{"formula": "CdHg2C3N6", "sg": "C2/m", "xc": "SCAN+rVV10", "mean atomic volume [Å^3/atom]": 13.7}
{"formula": "(100) tetragonal Nb2Cu surface", "sg": "P4/nmm", "case": "8.1-Å-thick slab", "xc": "DFT-HSE06", "remark": "doubtful: it includes the strain energy of another functional's geometry", "γ_surf [J/m2]": 2.32}